DFT results

formula & symmetry & theory & DD-r2SCANH minimum direct gap minus fundamental gap [eV] \\
\hline
NaTlCd2Te4 & I-42m & DD-r²SCANH with spin-orbit coupling & 0.00 \\
Rb$_{2}$Sc$_{2}$Te$_{3}$S & R3m, #160 & DD-r²SCANH with spin-orbit coupling & 0.54 \\
Tl$_{3}$PbAl$_{7}$S$_{13}$ & R3c, #161 & DD-r²SCANH with spin-orbit coupling & 0.00 \\
LiGeB$_{6}$ & Cmce, #64 & DD-r²SCANH with spin-orbit coupling & 0.52 \\